Calculations on cubic Zr2RuRh in No. 225 with HSEsol yield a mean density of states in a window of roughly ±0.2 eV centred on EF of 0.585 states/eV per atom and a Fermi-surface average of vF of 5.237 10⁵ m/s. Calculations on monoclinic GeSeTe in No. 12 with r2SCAN+rVV10+SOC yield a mean density of states in a window of roughly ±0.2 eV centred on EF of 0.345 states/eV per atom. Calculations on Hf2Cr3Mn in R-3m (+2.4% uniaxial strain along [11-20]) with r²SCAN yield a mean density of states in a window of roughly ±0.2 eV centred on EF of 0.582 states/eV per atom, a strain energy of 5.320 meV atom⁻¹ and a σ (uniaxial, tension positive) of 4.951 GPa. With HSE06, we obtain for cubic MgRuAgSi in No. 216 a mean density of states in a window of roughly ±0.2 eV centred on EF of 0.383 states/eV per atom and a Fermi-surface average of vF of 7.567 10⁵ m/s. Calculations on tetragonal BaAgZnGa2 in No. 119 with r²SCAN yield a mean density of states in a window of roughly ±0.2 eV centred on EF of 0.504 states/eV per atom, a directionally averaged bare plasma frequency of 4.796 eV, a bare in-plane plasma frequency ωp,ab of 4.494 eV, a free-carrier plasma energy in the c direction of 5.349 eV, a bulk resistivity × MFP, directional mean of 15.83 10⁻¹⁶ Ω m² and an in-plane ρ0 × λ (⊥ c) of 16.02 10⁻¹⁶ Ω m². Calculations on orthorhombic Y3Ag2 in No. 65 with PBEsol yield a mean density of states in a window of roughly ±0.2 eV centred on EF of 0.945 states/eV per atom, a GH of 23.92 GPa, a VRH Young's modulus of 63.02 GPa, a directionally averaged bare plasma frequency of 2.612 eV, a bulk resistivity × MFP, directional mean of 22.08 10⁻¹⁶ Ω m² and a Poisson's ratio (Voigt–Reuss–Hill average) of 0.317. Calculations on TiIrRuSn in I-4m2 with LDA yield a mean density of states in a window of roughly ±0.2 eV centred on EF of 0.322 states/eV per atom and a Fermi-surface average of vF of 5.718 10⁵ m/s. Calculations on Mg3AuAl3Si2 in P-62m with LDA yield a mean density of states in a window of roughly ±0.2 eV centred on EF of 0.288 states/eV per atom. Calculations on monoclinic Ru2Co2Ni in No. 10 (-3% (001) biaxial strain, out-of-plane dimension fixed) with r²SCAN yield a mean density of states in a window of roughly ±0.2 eV centred on EF of 1.011 states/eV per atom, a spin polarization near EF of -25.15 %, a max. atomic spin moment ms of 2.017 μ_B, a strain energy of 45.85 meV atom⁻¹ and an average in-plane stress (tensile positive) of -21.69 GPa. With BLYP, we obtain for tetragonal MgPd2Ga in No. 123 a mean density of states in a window of roughly ±0.2 eV centred on EF of 0.446 states/eV per atom and a Fermi-surface average of vF of 6.358 10⁵ m/s. With MS2, we obtain for cubic MgIrRhAl in No. 216 a mean density of states in a window of roughly ±0.2 eV centred on EF of 0.251 states/eV per atom and a Fermi-surface average of vF of 9.779 10⁵ m/s. With AM05, we obtain for trigonal Mg3AuCu2 in No. 164 a mean density of states in a window of roughly ±0.2 eV centred on EF of 0.294 states/eV per atom.